Simulation summary

With Boltzmann equation in the hybrid HSE06, we obtain for AlGaO3 (Pna21) an off-diagonal share of the phonon thermal conductivity at 300 K calculated with HSE06 of 18.74 %, a max-to-min anisotropy ratio of the phonon thermal conductivity at 300 K from HSE06 BTE calculations of 1.22, a lowest directional lattice thermal conductivity at 300 K from the Boltzmann transport equation with HSE06 of 3.72 W/(m K), a mean phonon Γ/ω (HSE06, 300 K) of 1.9 % and an orientationally averaged κph at T = 300 K from the BTE with HSE06 force constants of 4.10 W/(m K).
With Boltzmann equation in the hybrid HSE06, we obtain for Cd2MgO8P2 (P-1) an off-diagonal share of the phonon thermal conductivity at 300 K calculated with HSE06 of 9.45 %, a max-to-min anisotropy ratio of the phonon thermal conductivity at 300 K from HSE06 BTE calculations of 1.56, a lowest directional lattice thermal conductivity at 300 K from the Boltzmann transport equation with HSE06 of 2.37 W/(m K), a mean phonon Γ/ω (HSE06, 300 K) of 3.3 % and an orientationally averaged κph at T = 300 K from the BTE with HSE06 force constants of 2.93 W/(m K).